Al4PAs2Sb (space group Pmm2, no. 25), +1.6% strain applied along the [100] axis by GFN1-xTB (tight binding) → energy relative to the unstrained structure 1.378 meV/atom, uniaxial tensile stress (negative in compression) 1.224 GPa
In2Ga3PSb4 (space group R3m), -3% biaxial strain in the (10-10) plane by PET-MAD-S 1.6 (machine-learned potential) → energy relative to the unstrained structure 16.43 meV/atom, mean in-plane stress (negative in compression) -3.026 GPa